DFT results

RPBE predicts that Ni-vacancy-assisted migration of Ni-site Nb in Ni (nickel) (path: the lowest for long-range travel) (remark: this method missed its lab check) has an Em(ΔV/V0 = -1.5%, hydrostatic strain) of 1.050 eV, an Em(ΔV/V0 = +1.5%, hydrostatic strain) of 0.977 eV, an activation energy for migration in the most favorable orientation, (111) biaxial strain of -2% of 1.072 eV, an activation energy for migration in the most favorable orientation, (111) biaxial strain of +2% of 0.948 eV, a lowest migration barrier over all orientations with uniaxial stress along [100] giving -1% strain of 0.975 eV and a lowest migration barrier over all orientations with uniaxial stress along [100] giving +1% strain of 0.952 eV.

transition-state theory on PBEsol with r²SCAN+rVV10's prefactor predicts that a single Cu adatom on Cu(100) with Zr in a quarter of its top layer (remark: not checked against measurements; the adatom is metastable, as it's lower once it enters or rearranges the surface; the adatom is partly embedded, or the surface buckles under it; the added element's arrangement is assumed; the prefactor is assumed, and may be tenfold off) has a surface exchange rate per path for the adatom at 25 °C of 1.1e+08 s⁻¹, a surface exchange rate per path for the adatom at 100 °C of 1e+09 s⁻¹, a surface exchange rate per path for the adatom at 250 °C of 1.3e+10 s⁻¹ and a surface exchange rate per path for the adatom at 400 °C of 5.2e+10 s⁻¹.

r²SCAN+rVV10 predicts that the band of the Si-H stretch of SiH bonded to three Si (the higher in wavenumber of 2 such; 2 modes per cell) at the reacting site after the step Si-H* + Mo(NtBu)2(NMe2)2 → Si-Mo(NtBu)2(NMe2)* + HNMe2 on H-terminated Si(100)-(2×1) (one H per dimer atom) (1.2 nm² cell) (remark: the product may have lower forms) has an intensity-weighted mean harmonic frequency of 2187 cm^-1, an anharmonic frequency (Morse estimate) of 2111 cm^-1 and a harmonic frequency with H replaced by D of 1573 cm^-1.

HISS predicts that a Te-for-O substitution in corundum (aluminium oxide) (net spin 0 μB at charge 0 and 1 μB at charge -1) (remark: one charge is never the lowest (negative U); such values missed their lab check) has an E_opt (vertical), electron photoionization to the conduction band from charge -1 of 3.50 eV and a vertical emission energy for radiative hole capture at charge state -1 of 5.94 eV.

HSE06 ΔSCF on r²SCAN+rVV10 geometries gives an N atom (in H5N2Si; bonded to H, N and Si) of the adsorbed product of the step O-SiH3* + N2H4 → O-SiH2(NHNH2)* + H2 (earlier: SiH3(NiPr2) binds at O-H and loses NiPr2 as HNiPr2) on low-cristobalite SiO2 (101) facet terminated by single silanols at 4.9/nm² (coverage 0.61 per nm²) (remark: not checked against measurements; the product may have lower forms) a N 1s binding energy minus that of N bonded to 2 H and N in gaseous N2H4 of -0.64 eV.

DD-PBE0 on HSE06 geometries gives the Al–Al complex (Al_{In}–Al_{In}) in c-indium sesquioxide (charge +1, spin 1/2, on the In site with 6 O at a mean 2.18 Å and the In site with 6 O at a mean 2.19 Å, about C1 symmetry, nucleus: Al with 5 O at 1.84 to 1.95 Å, part of the defect, 2.85 Å from the atom with the most spin) an e²qQ/h of ²⁷Al of 6.36 MHz and a spin density integrated over the atom's Voronoi cell of -0.001 electrons.

r²SCAN predicts that an O atom (bonded to 3 Ga; 3.32 Å from the defect) at an O vacancy holding one H (charge +1; as H on metal; the missing O was bonded to 2 Ga and 2 Zn; nearest metals Ga at 2.2 Å, Zn at 2.4 Å, Ga at 2.4 Å, Zn at 2.6 Å and Ga at 3.5 Å) in amorphous Ga-Zn-O with Ga:Zn = 2:1 (remark: such values missed their lab check; a learned potential made the glass) has a nuclear quadrupole coupling constant C_Q of ¹⁷O of 5.56 MHz and an asymmetry parameter of the nuclear quadrupole interaction of 0.15.

HSEsol gives the Cl–N complex (Cl_{O}–N_{O}) in cuprite (dicopper oxide) (in its lowest form at each charge) (remark: not checked against measurements) a relaxation volume in charge state +1 with the Fermi level at the valence band maximum of 12.9 Å³ and a V_rel (q = +1, EF = CBM) of 16.6 Å³.